cubic BN, boron vacancy paired with an oxygen dopant on a nitrogen site (VB–ON), charge 0, spin 1, about C3v symmetry, nucleus: B with 4 N at 1.51 to 1.58 Å, 1.51 Å from the atom with the most spin, mean of 3 alike / hybrid DFT (HSE06) / e²qQ/h for ¹¹B: -0.45 MHz / electric field gradient asymmetry parameter: 0.54 / ∫(ρ↑ − ρ↓) dV over the atom's Voronoi cell: -0.008 electrons / l = 0 projected spin population in the atom's PAW sphere: -0.004 electrons / l = 1 component of the spin population in the atom's PAW sphere: -0.011 electrons